Formula & Symmetry & Theory & Result & expt. \\
\hline
triclinic KPaOF$_{4}$ & P$\bar{1}$, No. 2 & r2SCAN & volume 17.5 Å³ per atom & - \\
tetragonal CaMn$_{4}$O$_{5}$ (calcium manganese oxide) & I$\bar{4}$, No. 82 & r2SCAN+U & largest atomic moment 3.98 μB; magnetisation 0.00 T; lead of parallel spins over the best other order -139 meV per magnetic atom & - \\
rhombohedral LiAgPdI$_{6}$ (lithium silver palladium iodide) & R$\bar{3}$, No. 148 & r2SCAN+rVV10 & energy of formation -0.45 eV per atom & - \\
orthorhombic CuZn$_{2}$GaPoTe$_{3}$ & Pmn2$_{1}$, No. 31 & r2SCAN & net moment 0.00 μB per atom & - \\
tetragonal lithium gallium disulfide & I$\bar{4}$2d, No. 122 & r2SCAN+rVV10 & density 2.96 g/cm³; energy above competing phases -97 meV/atom & LiGaS2 (Pna21): density = 2.94 g/cm³ (calculated X-ray density) \\
cubic VRhSb (vanadium rhodium antimonide) & F$\bar{4}$3m, No. 216 & r2SCAN & largest atomic moment 1.73 μB; magnetisation 0.00 T; size of the spin polarisation at Fermi level 0.0 %; lead of parallel spins over the best other order -79 meV per magnetic atom & - \\
ZrTc2O6 & P-31m & r2SCAN & density 6.11 g/cm³; energy above competing phases 53 meV/atom; cohesive energy 6.22 eV/atom & - \\
monoclinic Sr$_{2}$Hf$_{2}$Ta$_{2}$O$_{11}$ (strontium hafnium tantalum oxide) & P2$_{1}$/c, No. 14 & HSE06 & theoretical least direct gap 5.15 eV; theoretical band gap with spin-orbit coupling 5.07 eV; density 8.25 g/cm³; energy above competing phases 26 meV/atom & - \\